hexagonal Ca$_{3}$Ir(CN)$_{3}$(0001) surface (P6$_{3}$/m, no. 176), outermost layer Ca3Ir(CN)3, subsurface Ca3Ir(CN)3, from the bulk band edges by r²SCAN => E$_{vac}$ − E$_{VBM}$ 3.3 eV
Sr2MgMoO6 (I4/m) by r²SCAN => formation energy from the elements -2.9 eV atom⁻¹
Ruddlesden-Popper Ba$_{2}$SnO$_{4}$ (I4/mmm, no. 139), substitutional K on the Ba site ($\mathrm{K_{Ba}}$), in the growth that favours it most by r2SCAN with HSE06 band edges (remark: further charges may be stable) => energy of defect formation with the Fermi level at the gap centre -0.13 eV
triclinic Bi$_{4}$V$_{2}$O$_{11}$ (P-1, no. 2), substitutional Cl on the O site ($\mathrm{Cl_{O}}$), site 2i at 0.02 0.76 0.49 by r2SCAN with HSE06 band edges (remark: further charges may be stable) => no. of unpaired electrons for defect charge +1 0.00, no. of unpaired electrons for defect charge 0 1
monoclinic AgMg$_{2}$InSe$_{4}$ (Cm, no. 8), substitutional Ni on the Mg site ($\mathrm{Ni_{Mg}}$), site 2a at 0.23 0 0.58, in the growth that favours it most by r2SCAN+rVV10 with HSE06 band edges (remark: further charges may be stable) => energy of defect formation with the Fermi level at the gap centre 0.61 eV
orthorhombic Sr$_{2}$Au$_{3}$Ga$_{5}$ (Ibam, no. 72), neutral vacancy on the Sr sublattice ($\mathrm{V_{Sr}}$), Sr-rich by r²SCAN => formation energy 3.5 eV
Zr2V2C3 (C2/m), (100) surface, ending in half a plane of C over Zr by r²SCAN => shift of the outer C atoms toward the vacuum, relative to the slab midplane -0.21 Å
Cu$_{2}$SiSe$_{0.75}$S$_{2.25}$ (Cc, no. 9), random mixed crystal by HSE => calculated band-gap energy 2.1 eV
monoclinic Te$_{2}$O$_{5}$ (P2$_{1}$, no. 4), substitutional N on the O site ($\mathrm{N_{O}}$), site 2a at 0.03 0.65 0.1, in equilibrium with the phases into which the crystal would decompose by r2SCAN with HSE06 band edges => charge-state +3 formation energy (E$_{F}$ at the VB maximum) 1.91 eV, charge-state +2 formation energy (E$_{F}$ at the VB maximum) 2.59 eV, charge-state 0 formation energy (E$_{F}$ at the VB maximum) 4.70 eV, charge-state -1 formation energy (E$_{F}$ at the VB maximum) 6.33 eV
orthorhombic Gd$_{5}$Y$_{3}$O$_{12}$(111) surface (I2$_{1}$2$_{1}$2$_{1}$, no. 24), outermost layer 3 O, subsurface 3 O and 3 O, from the bulk band edges by HSE => E$_{vac}$ − E$_{VBM}$ 6.7 eV
GaAl2As3 (Cc), As vacancy, site 4a at 0.37 0.42 0.12 by r2SCAN with HSE06 band edges (remark: further charges may be stable) => trap level E$_{t}$ − E$_{v}$ (-/2-) 1.72 eV, trap depth E$_{c}$ − E$_{t}$ (-/2-) 0.36 eV, trap level E$_{t}$ − E$_{v}$ (2-/3-) 2.00 eV, trap depth E$_{c}$ − E$_{t}$ (2-/3-) 0.08 eV
rhombohedral MnPS$_{3}$ (R-3, no. 148) by r2SCAN+rVV10 => relaxation strain of the exfoliated layer 0.0 %, d$_{interlayer}$ (bulk) 6.45 Å, nearest atom-pair distance across the interlayer gap 3.77 Å
orthorhombic AgPdRhO$_{4}$(001) surface (Imma, no. 74), outermost layer 2 O, subsurface 2 Rh by r²SCAN => work function Φ 5.1 eV
TlTaS3 (Pnma), (101) surface, ending in S over Tl, from the bulk band edges by HSE => E$_{vac}$ − E$_{VBM}$ 6.0 eV
monoclinic CoGeO$_{3}$(010) surface, outermost layer 2 O, subsurface Co by r2SCAN+U => mean tensile surface stress (τ$_{11}$ + τ$_{22}$)/2 1.2 N/m
Bi3In5S12 (C2/m), S vacancy, site 4i at 0.19 0 0.35 by HSE (remark: further charges may be stable) => trap level E$_{t}$ − E$_{v}$ (2+/0) 1.64 eV, trap depth E$_{c}$ − E$_{t}$ (2+/0) 0.45 eV
BaZn2Si2O7 (Cmcm), Al on Zn's site by r2SCAN with HSE06 band edges (remark: further charges may be stable) => no. of unpaired electrons for defect charge +1 0.00, no. of unpaired electrons for defect charge 0 1
triclinic Nb$_{2}$S$_{9}$ (P-1, no. 2), substitutional N on the S site ($\mathrm{N_{S}}$), site 2i at 0.01 0.58 0.79, in the growth that favours it most by r2SCAN+rVV10 with HSE06 band edges => charge-state 0 formation energy (E$_{F}$ at the VB maximum) 2.96 eV, charge-state -1 formation energy (E$_{F}$ at the VB maximum) 3.43 eV
K2(OH)Br (P21/m), Br on O's site by HSE => trap level E$_{t}$ − E$_{v}$ (+/0) 3.56 eV, trap depth E$_{c}$ − E$_{t}$ (+/0) 1.62 eV, trap level E$_{t}$ − E$_{v}$ (0/-) 3.72 eV, trap depth E$_{c}$ − E$_{t}$ (0/-) 1.46 eV
C4H6DyFO6 (C2/m) by r2SCAN+rVV10 => formation energy from the elements -1.4 eV atom⁻¹
CaCTeO5 (Pbca), neutral Te vacancy, Te-rich by r²SCAN => ΔE$_{f}$ without atomic relaxation 9.85 eV, change in net magnetic moment 2 μ_B
SrLaCrO4 (I4mm), (100) surface, ending in SrLaCrO4 over SrLaCrO4 by r2SCAN+U => surface energy σ 1.3 J/m^2
tetragonal TiMoCu(100) surface (P4/nmm, no. 129), outermost layer TiMoCu, subsurface TiMoCu by r²SCAN => work function Φ 3.7 eV
chalcopyrite CuGaS$_{2}$, interstitial Ga ($\mathrm{Ga_{i}}$) by r2SCAN with HSE06 band edges => ZPL energy for hole capture by the -1 charge state 1.37 eV, reorganisation energy λ for hole capture by a centre of charge -1 0.39 eV, average phonon energy for hole capture in charge state -1 17 meV, Huang–Rhys factor S (lower bound, hole capture, q = -1) 22.7, ΔE$_{b}$ (classical, nonradiative hole capture, q = -1) 0.62 eV, photoluminescence peak energy for radiative recombination of a valence-band hole with the defect in charge state -1 0.98 eV
trigonal SrMgCoF$_{6}$(10-11) surface (P-31c, no. 163), outermost layer F, subsurface F and Co, from the bulk band edges by r2SCAN+U => electron affinity (EA) 2.2 eV
tetragonal MgCdGe$_{2}$As$_{4}$ (I-4, no. 82), Ge antisite on the Mg site ($\mathrm{Ge_{Mg}}$) by r2SCAN+rVV10 with HSE06 band edges => no. of unpaired electrons for defect charge +2 0.00, no. of unpaired electrons for defect charge +1 1, no. of unpaired electrons for defect charge 0 0.00
Cd4Te3Se (Pmm2), interstitial Se, in the growth that favours it most by r2SCAN+rVV10 with HSE06 band edges => energy of defect formation with the Fermi level at the gap centre 1.43 eV
hexagonal Ca$_{3}$SbBO$_{3}$ (P6$_{3}$/mmc, no. 194), vacancy on the Ca sublattice ($\mathrm{V_{Ca}}$), site 4f at 1/3 2/3 0.61 by r2SCAN with HSE06 band edges (remark: further charges may be stable) => free-to-bound emission linewidth at 300 K (electron capture in charge state -1) 0.44 eV
orthorhombic MgHg$_{3}$Te$_{4}$(110) surface (Pmn2$_{1}$, no. 31), outermost layer MgTe, subsurface HgTe, from the bulk band edges by HSE => E$_{vac}$ − E$_{VBM}$ 5.5 eV
tetragonal Ni(VO)$_{2}$(PO$_{4}$)$_{2}$·4H$_{2}$O (I4/m, no. 87), neutral vacancy on the P sublattice ($\mathrm{v_{P}}$), P-rich by r2SCAN+U => ΔE$_{f}$ without atomic relaxation 14.36 eV, change in net magnetic moment -5 μ_B
tetragonal rutile SnO$_{2}$, substitutional N on the O site complexed with substitutional F on the O site ($\mathrm{N_{O}}$–$\mathrm{F_{O}}$) by PBE0 (remark: F_O–N_O(+5) may not be converged; the host may rearrange around F_O–N_O(+5); N_O(+4) may not be converged; the host may rearrange around N_O(+4)) => pairing energy (($\mathrm{F_{O}}$–$\mathrm{N_{O}}$)$^{5+}$ from $\mathrm{F_{O}}^{+}$ + $\mathrm{N_{O}}^{4+}$, energy cost of separating the pair) -0.99 eV
K2VO2F3 (Pnma), (001) surface, ending in K over F, from the bulk band edges by r²SCAN => electron affinity (EA) 2.1 eV